DFT results

At the v2-sregTM level, a neutral V-on-Ir antisite in Zr2V3Ir (space group P63/mmc) (36-atom cell) shows a density of states within about 0.4 eV of the Fermi energy of 1.139 states/eV per atom.
At the DFT-LDA level, Sn substituting for Nb in NbS (space group P3m1) (1 in 18) shows a density of states within about 0.4 eV of the Fermi energy of 0.627 states/eV per atom.
At the r²SCAN level, a neutral As-on-Mn antisite in MnRu2As (space group P4/mmm) (32-atom cell) shows a density of states within about 0.4 eV of the Fermi energy of 0.534 states/eV per atom, a spin polarization around the Fermi energy of 59.73 %, a M$_{tot}$ per cell of 27.41 μB and a largest local magnetic moment (spin contribution) of 3.766 μB.
At the DFT-LDA level, 9R-BaRuO3 (space group R-3m) shows a density of states within about 0.4 eV of the Fermi energy of 0.600 states/eV per atom.
According to TASK, Zr$_2$InN (space group P6$_3$/mmc, no. 194) has a density of states within about 0.4 eV of the Fermi energy of 0.368 states/eV per atom.
According to r²SCAN, NP-LaPdSn has a density of states within about 0.4 eV of the Fermi energy of 0.663 states/eV per atom.
At the GGA-PBEsol level, a substitutional Pb impurity at the Fe site (site 2 of 2) in 6H-BaFeO$_3$ (on 1 of 6 sublattice sites) shows a density of states within about 0.4 eV of the Fermi energy of 0.290 states/eV per atom, a spin polarization around the Fermi energy of -48.14 %, a M$_{tot}$ per cell of 15.98 μB and a largest local magnetic moment (spin contribution) of 3.400 μB.
According to HSE, RuCo$_2$Pt$_2$Al$_5$ (space group Amm2, no. 38) has a density of states within about 0.4 eV of the Fermi energy of 0.210 states/eV per atom.